Calculated properties

At the DFT-r2SCAN level, Rb2NaSmF6 (space group Fm-3m) (remark: 4f moments left out) shows a net magnetic moment of 0.00 μB per atom. According to DFT-r2SCAN, NbO8Sr6 (space group Fm-3m) has a net magnetic moment of 0.00 μB per atom. At the DFT-r2SCAN level, the S5SbSc7(130) surface (space group Cmcm) shows an adsorption energy of whole NH3 in r2SCAN of -1.03 eV. At the r2SCAN for the defects, against the other code's G0W0 band edges level, β-bismuth(III) oxide shows a n-type doping limit below G0W0's conduction-band bottom of -0.05 eV. At the r2SCAN+rVV10 level, RhSn4Sr (space group Cmcm) shows a theoretical band gap of 0.00 eV. At the B3LYP level, Be16CaSe32Zn15 (space group I-4) shows a volume of 20.9 Å³ per atom. According to DFT-r2SCAN, Hf4N5Nb (space group P63/mmc) has a volume of 11.5 Å³ per atom. According to DFT-r2SCAN, the InRu3V2(001) surface (space group P4/mmm) has a surface energy of 1.55 J/m². At the the Bethe-Salpeter equation (on r2SCAN's bands) level, Pb3(PO4)2 (space group C2/c) shows a binding energy of the lowest singlet exciton by the Bethe-Salpeter equation of 0.726 eV, a height of the first bright exciton above the lowest singlet of 0.000 meV, a separation of the lowest singlet from the first that isn't dark of 0.000 meV and a height of the lowest singlet exciton above the lowest triplet of 313.4 meV. According to DFT-r2SCAN, the C2Ta2V(01-18) surface (space group R-3m) has a work function of 3.77 eV. According to DFT-r2SCAN, the As4Ge2HgZn(121) surface (space group I-4) has a surface energy of 0.56 J/m². According to DFT-r2SCAN, Au3Ga2Y (space group C2/m) has a density of 11.99 g/cm³, an energy above competing phases of 7 meV/atom, a cohesive energy of 3.91 eV/atom and a states at Fermi level of 0.29 per eV per atom.